At the r²SCAN+D3(BJ) level, C₂F₆O [P2₁/m] shows a calculated band gap of 4.1 eV.

According to MACE-MPA-0 (machine-learned potential), LaCdPO [R3̄m] has a volume of 20 Å³ per atom.

At the HSE12s level, Hf₇NbC₂N₂ [Pmm2] shows a calculated band gap of 0.0 eV.

At the PBE0 level, okayamalite (Ca₂B₂SiO₇) (+2% uniaxial strain along [100], other dimensions held) shows a calculated band gap of 8.2 eV.

At the HSE06+D3 level, C₇H₈N₄Te [P2₁] (-3% biaxial strain in the (010) plane) shows a volume of 11 Å³ per atom.

According to PET-OMat-S (machine-learned potential), Hf₅Pd₂ [I4/mmm] has a shear modulus (Hill average) of 45.24 GPa, a Young's modulus (Hill average) of 119.1 GPa, an elastic constant C11 of 150.8 GPa, an elastic constant C12 of 72.66 GPa, an elastic constant C13 of 95.84 GPa and an elastic constant C33 of 145.0 GPa.

At the r2SCAN level, SnBiS [C2/m] (at 3 GPa) shows a density of states within about 0.2 eV of the Fermi level of 0.207 states/eV per atom.

According to GW (G0W0@PBEsol), Ga3AlPAs3 [P3m1] (+2% biaxial strain in the (10-10) plane) has a calculated band gap of 1.4 eV.